Task: estimate the r²SCAN+rVV10 result for bis(ethylcyclopentadienyl)ruthenium adsorbed on a full inhibitor layer of butanethiol (bound by BuSH → C4H9S* + ½ H2; 6.1 per nm²) on clean tungsten (110) surface (1.48 nm² supercell).
Answer: minimum molecule–inhibitor H–H distance 2.20 angstrom, Ru height of the precursor above the pristine layer's top heavy atom 4.0 angstrom and q_Bader of the adsorbed molecule 0.00 e

Q: What does r²SCAN+rVV10 give for tricarbonyl(trimethylenemethane)ruthenium adsorbed on a full inhibitor layer of diethyl disulfide (bound by Et2S2 → 2 C2H5S*; 2.5 per nm²) on clean ruthenium (0001) surface (1.57 nm² supercell)?
A: The minimum molecule–inhibitor H–H distance is 2.30 angstrom, the Ru height of the precursor above the pristine layer's top heavy atom is 3.9 angstrom and the q_Bader of the adsorbed molecule is -0.01 e.